Compound; System; Theory; Remark; E_rel (refs. bulk P42/mnm rutile and free HF, 0 K) [meV per cation]
6-cation-layer rutile (P42/mnm) TiO2(100) slab in vacuum; 2×2 surface unit cell, area 54 Å², HF adsorbed on both sides, 3 on each; r²SCAN on r²SCAN+rVV10 geometries; "not checked against measurements; these methods wrongly put other TiO2 phases below rutile"; -90.9